Task: estimate the HSE06 (partly with r2SCAN force constants) + T-matrix and Boltzmann transport result for vanadium on the silicon site in zinc-blende SiC (1E20 defects/cc, defect charge +1, free-carrier scattering off) (remark: the same calculation in r2SCAN missed its lab check on dopants that give free carriers; the defect's scattering is probably a little low; may not be converged in the phonon mesh; from a small supercell, whose images affect the defect strongly).
Answer: suppression of the phonon thermal conductivity at 300 K 45 % and increase in thermal resistivity at 300 K 1.5 m K/kW

Task: estimate the r2SCAN meta-GGA result for wurtzite ZnS, 180° domain wall, (11-20) wall plane (armchair inversion domain wall, biaxial strain of +2% normal to the polar axis) (remark: not checked against measurements).
Answer: E_DW 152.2 mJ/m², domain-wall motion barrier per unit wall area 117.1 mJ/m² and ΔP across the domain wall 121.1 μC cm⁻²

Q: What does r2SCAN meta-GGA give for an O atom (bonded to 4 In; 2.71 Å from the defect) at an O vacancy holding one H (charge +1; as H on metal; the missing O was bonded to 3 In; nearest metals In at 2.1 Å, In at 2.3 Å, In at 2.6 Å, In at 2.9 Å and In at 3.3 Å) in amorphous In-Ga-Zn-O (In:Ga:Zn = 5:1:6) (remark: not checked against measurements; a learned potential made the glass; without the cell's charged background, about 0.2 eV higher per unit of positive charge; with the core hole its sign may differ)?
A: The O 1s XPS binding energy shift (initial-state approximation) referenced to the mean of all O sites in the defect-free film is 0.37 eV and the O 1s binding energy shift in the initial-state approximation, relative to the same atom without the defect is 0.36 eV.

Q: What does rev-vdW-DF2 give for the reaction AlH(N(CH3)2)2* → Al(N(CH3)2)2* + H* on Al/Sc-terminated Al3Sc(111) (remark: this method missed its lab check)?
A: The energy barrier for the surface reaction from the adsorbed initial state is 0.38 eV and the TS energy vs. gas-phase reactant is -1.73 eV.

Task: estimate the scalar-relativistic MP2 result for the hydrogen–lanthanum neutral-atom pair in isolation (lowest-lying state found, unrestricted orbitals) (remark: unlike r2SCAN's).
Answer: N↑ − N↓ at 0.05 Å separation 4, N↑ − N↓ at 0.07 Å separation 4, N↑ − N↓ at 1.4 Å separation 0.00, N↑ − N↓ at 1.5 Å separation 0.00 and N↑ − N↓ at 1.6 Å separation 0.00

Q: What does transition-state theory on rev-vdW-DF2//r2SCAN+rVV10 give for the reaction SiMe(NMe2)3 → SiMe(NMe2)2* + NMe2* (SiMe(NMe2)3 = tris(dimethylamino)(methyl)silane) on pristine (100) surface of TiN (surface cell area 1.16 nm², p = 10 Pa) (remark: this method missed its lab check on sticking probabilities)?
A: The k_B T² d ln k/dT for the reaction from the adsorbed state at 250 °C is 0.56 eV, the log10 of the first-order rate constant for reaction of the adsorbed species, in s⁻¹, at 250 °C is 6.5, the log10 k_r (reverse reaction, k_r in s⁻¹) at 250 °C is 8.4 and the log10 of the site-normalised forward rate (s⁻¹) at 250 °C, reverse step neglected is -2.0.

Q: What does r2SCAN on r2SCAN+rVV10 geometries give for a free-standing (011) film of 8 cation layers cut from polar orthorhombic (Pca21) Hf0.5Zr0.5O2 (polar axis c, Hf and Zr in alternate planes, at +3% biaxial strain, with 1 × (OH⁻ added on the positive face and H⁺ added on the negative face) per 40 Å² cell) (remark: not checked against measurements; rough, as the bare film leaves this phase)?
A: The E(products) − E(reactants) per pair of charges put on the faces when the bare slab takes up H2O is -1.044 eV.

Task: estimate the r2SCAN+rVV10 result for zinc blende AlN with Ge on 18.8% of the cation sites and compensating vacancies on 6.25% of the cation sites (stress-free, one quasi-random Al36Ge9N48 cell) (remark: not checked against measurements).
Answer: energy difference from the wurtzite phase, E − E_wurtzite 55.6 meV per formula unit

Task: estimate the r2SCAN meta-GGA result for NiSi [Pmmn, no. 59] (with lattice parameters ordered a < b) (remark: not checked against measurements).
Answer: ballistic conductance per unit area across the (111) plane 0.543 ×10¹⁵ S/m² and average Sharvin conductance per unit area over all plane orientations 0.555 ×10¹⁵ S/m²

Q: What does rev-vdW-DF2 give for H abstraction from NH3* forming NH2* and H* on Ir(111) functionalized with 3.1 acac per nm² (1.61 nm² cell, acac: acetylacetonate) (remark: this method missed its lab check on clean surfaces' barriers; the layer has a lower arrangement that the search missed; the layer rearranges into a lower form than its reference; the search may have missed a lower arrangement of the layer)?
A: The TS energy vs. gas-phase reactant is 0.38 eV.

Task: estimate the PBE0-D3(BJ) on r2SCAN+rVV10 geometries result for the reaction Ta-O + NH3 → Ta-NH2 + H-O of one molecule with one Ta-O bond in Ta2O5 glass (at one Ta–O–Ta linkage of 153°, 1.92 Å breaking bond selected for a low-energy final state, target Ta bonded to 5 O, leaving O to 2 Ta) (remark: the same calculation in r2SCAN+rVV10 missed its lab check on reaction energies; a learned potential made the glass; other bonds change too; the search is unsure in glasses with a metal; the attacked bond doesn't fully break).
Answer: reaction energy ΔE referenced to the isolated molecule and the bare glass, negative if favorable -0.68 eV

Task: estimate the DFT-LDA result for cubic zinc-blende Al0.83Sc0.17N with 2.08% of the cations substituted by In (fully relaxed, single Al39Sc8InN48 SQS) (remark: the same calculation in HSE06 missed its lab check).
Answer: theoretical E_gap (counting any defect levels) 3.04 eV

Task: estimate the HSE06-D3(BJ)//r2SCAN+rVV10 result for the etch step *Ti + *OH + HCl(g) → *Ti-Cl + H2O(g) (HCl turning OH into H2O; once the site has reacted with 1 HCl) on bare rutile TiO2(110) (1.15 nm² cell) (remark: not checked against measurements; a better way to the gas may need less; sensitive to the slab's thickness).
Answer: E_des(product) 1.86 eV

Q: What does scalar-relativistic MP2 give for the argon–tantalum neutral-atom pair in isolation (lowest electronic state found, relative to the separated-atom limit) (remark: not checked against measurements)?
A: The interaction potential at an internuclear distance of 0.4 Å is 3518.3 eV, the interaction potential at an internuclear distance of 0.45 Å is 2468.9 eV, the interaction potential at an internuclear distance of 0.5 Å is 1765.4 eV, the interaction potential at an internuclear distance of 0.6 Å is 968.3 eV, the interaction potential at an internuclear distance of 0.7 Å is 572.9 eV and the interaction potential at an internuclear distance of 0.8 Å is 350.4 eV.

Task: estimate the DFT-LDA result for wurtzite Al0.75Sc0.25N with hafnium substituted on 12.5% of cation sites and a compensating cation-vacancy concentration of 4.17% of cation sites (fully relaxed, single Al28Sc12Hf6N48 SQS) (remark: the same calculation in r2SCAN+rVV10 missed its lab check).
Answer: piezoelectric coupling coefficient k_t^2 31.2 %

Q: What does r2SCAN meta-GGA give for an O atom (bonded to 2 In and 1 Zn; to 3 In and 1 Zn without the defect; 3.65 Å from the defect) at interstitial H (charge +1; as a hydroxyl; nearest metals In at 2.5 Å, Zn at 2.6 Å, In at 2.6 Å, Zn at 2.7 Å and Ga at 2.9 Å) in amorphous InGaZnO4 with a low mass density of 5.53 g cm⁻³ (remark: not checked against measurements; a learned potential made the glass; includes a lasting rearrangement of the glass; without the cell's charged background, about 0.2 eV higher per unit of positive charge; with the core hole its sign may differ)?
A: The O 1s XPS binding energy shift (initial-state approximation) referenced to the mean of all O sites in the defect-free film is 0.10 eV and the O 1s binding energy shift in the initial-state approximation, relative to the same atom without the defect is -0.13 eV.

Q: What does PBEsol ΔSCF on r2SCAN geometries give for a nickel interstitial defect in diamond cubic Si (charge 0, atom: Si with 1 Ni at 2.29 Å and 4 Si at 2.34 to 2.42 Å, 2.3 Å from the defect) (remark: such values missed their lab check; one k-point can split like atoms by about 0.3 eV; the frozen core may make Si's shifts 10 to 20% too large)?
A: The change in silicon 2p binding energy from its perfect-crystal value is 0.03 eV.

Task: estimate the rev-vdW-DF2//r2SCAN+rVV10 result for the reaction Al* + 3 F* + 2 CO(g) → Al vacancy + AlF3(CO)2(g) at a top Al atom (originally bonded to 2 O and 2 F) on amorphous Al2O3 surface with an F coverage of 7.2 nm⁻² (simulation cell with a 1.11 nm² cross-section parallel to the surface) (remark: not checked against measurements; one patch of a glass that a learned potential made; the surface is metastable, as it has a lower form).
Answer: net reaction energy per atom removed 1.78 eV

Q: What does transition-state theory on optB88-vdW//r2SCAN+rVV10 give for bis(ethylcyclopentadienyl)ruthenium adsorbed on a full inhibitor layer of butanal (bound by butanal → C4H7O* + ½ H2; 6.1 per nm²), less one molecule per cell, on bare Co(0001) surface (surface cell area 1.47 nm², p = 10 Pa) (remark: not checked against measurements; the reference layer relaxed to a lower form; with estimated vibrations)?
A: The log10(equilibrium coverage) of the molecularly adsorbed species at 250 °C, as a fraction of sites and with reactions neglected is -8.3.

Task: estimate the ωB97M-V//ωB97X-D3(BJ) result for gaseous RhI2⁺ (rearranged, cation of: rhodium diiodide).
Answer: 2S+1 (ground state) 3

Task: estimate the r2SCAN on HSE06 geometries result for boron on the gallium site in wurtzite GaN (charge +1, spin 1/2, about C3v symmetry, nucleus: Ga with 4 N at 1.95 Å, 4.35 Å from the atom with the most spin, mean of 6 alike) (remark: the isotropic part lacks core polarization; in a test radical the isotropic part was over 25% off the all-electron value).
Answer: isotropic hf interaction constant a of ⁶⁹Ga -8.07 MHz and Ga-69 dipolar hyperfine constant A_dip (A∥ = A_iso + 2A_dip) 0.88 MHz

Q: What does HSE06-D3(BJ)//r2SCAN+rVV10 give for the reaction Ru(chd)(CO)3 → Ru(chd)(CO)2* + CO (neutral ligand's displacement; chd = 1,3-cyclohexadiene) on α-cristobalite SiO2(101) surface with a single-silanol density of 4.9 nm⁻² (cell cross-section 1.63 nm² parallel to the surface) (remark: not checked against measurements)?
A: The precursor-state adsorption energy before reaction (negative = bound) is -0.71 eV, the energy of reaction between isolated reactants and isolated products is 0.84 eV, the reaction energy ΔE, separated reactants → separated products, at the most favorable site found is 0.67 eV, the product-complex energy relative to the separated reactants (products adsorbed, not yet desorbed) is 0.64 eV and the energy required to desorb the gaseous product is 0.20 eV.

Q: What does HSE06 hybrid DFT give for orthorhombic Cu3Ge (r2SCAN cell and atomic positions, with b > c > a)?
A: The ballistic conductance per unit area across the (111) plane is 0.794 ×10¹⁵ S/m².

Task: estimate the ωB97M-V//ωB97X-D3(BJ) result for gaseous GaMe(NMe2)2 (name: bis(dimethylamido)(methyl)gallium).
Answer: change in cation energy upon geometry optimization from the neutral structure -0.33 eV

Q: What does B2GP-PLYP-D3(BJ)//ωB97X-D3(BJ) give for the gas-phase dissociative electron attachment e⁻ + SiH2Ph → SiH2 + Ph⁻ (remark: not checked against measurements)?
A: The 0 K thermochemical threshold energy is 2.28 eV.

Q: What does HSE06-D3//r2SCAN+rVV10 give for TiCl4 on an AlN(0001) slab with 75% as many F as top Al atoms (coverage 1.00 × 10¹⁴ cm⁻², molecular state) (remark: not checked against measurements; the slab has an unscreened polarization field; a bond of the surface opens)?
A: The adsorption energy, defined as E(adsorbate/surface) − E(surface) − E(free adsorbate) is -2.93 eV.

Task: estimate the HSE06 hybrid DFT result for a silicon vacancy in sinoite (Si2N2O) (charge +1, spin 1/2, about C1 symmetry, nucleus: O with 1 Si at 1.64 Å, with the most spin) (remark: the state is in doubt).
Answer: ¹⁷O A-tensor eigenvalue of smallest magnitude 81.5 MHz, ¹⁷O A-tensor eigenvalue of intermediate magnitude 84.3 MHz, ¹⁷O A-tensor eigenvalue of largest magnitude -276 MHz and core-polarization contribution to the ¹⁷O isotropic hyperfine coupling constant 101 MHz

Task: estimate the optB88-vdW//rev-vdW-DF2 result for the reaction Ru(CH2CHCHCH2)(PhEt)* → Ru(CH2CHCHCH2)* + PhEt* on Ru(0001) precovered with 0.6 PhEt per nm² (1.59 nm² cell, PhEt: ethylbenzene) (remark: the same calculation in rev-vdW-DF2 missed its lab check on clean surfaces' barriers; the clean surface was searched harder than the layer).
Answer: change in apparent activation energy relative to the clean surface, both measured from the gas phase 0.53 eV

Q: What does r2SCAN ΔSCF on r2SCAN+rVV10 geometries give for a surface Mo atom (bonded to 10 Mo, and to Cl of the adsorbate; 0.1 Å above the adsorbate-free surface's top heavy atom) beside intact adsorbed HCl on pristine Mo(110) (surface coverage 0.89 nm⁻²) (remark: at best metastable, as a reacted form is lower)?
A: The E_B(Mo 3d5/2) (E_F = 0, calibrated to one experimental line) is 227.77 eV, the Mo 3d5/2 BE shift from the substrate signal is -0.12 eV, the Mo 3d5/2 core-level shift excluding final-state screening, relative to the same line of the substrate is 0.03 eV and the core-hole screening contribution to the Mo 3d5/2 BE shift relative to the substrate signal is -0.15 eV.

Q: What does rev-vdW-DF2 give for the elementary step H2* + Br* → HBr* + H* on tetragonal MoSi2(112) with Si termination?
A: The H–H distance at the transition state (breaking bond) is 1.03 Å, the d(H–Br) at the transition state for the incipient bond is 1.70 Å, the magnitude of the imaginary frequency at the transition state in the rigid-slab approximation is 352 1/cm, the net Bader charge of the adsorbate at the transition state is -0.57 e and the zero-point energy correction to the forward activation energy is -0.01 eV.

Q: What does r2SCAN+rVV10 give for t-Hf0.5Zr0.5O2:Bi (P42/nmc) with 12.5% Bi on the cation sublattice and 3.12% charge-compensating V_O on the O sublattice (fully relaxed, single Hf14Zr14Bi4O62 SQS) (remark: not checked against measurements; the tetragonal cell is distorted, and is tetragonal only on average)?
A: The theoretical E_gap (counting any defect levels) is 3.66 eV.

Task: estimate the r2SCAN meta-GGA result for an O atom (of a hydroxyl; neighbours Ga at 1.89 Å (which has 4 O), Ga at 1.95 Å (5 O); H at 0.974 Å; 0.97 Å from the defect) at interstitial H (charge -1; as a hydroxyl; nearest metals Ga at 2.5 Å, Ga at 2.5 Å, Ga at 2.6 Å, Ga at 2.7 Å and Ga at 2.7 Å) in Ga2O3 in the amorphous phase (remark: such values missed their lab check; a learned potential made the glass; metals trap two of the electrons, and in HSE06 such forms are almost never as stable as charge +1; includes a lasting rearrangement of the glass).
Answer: ¹⁷O quadrupolar coupling constant C_Q 7.41 MHz and η_Q 0.78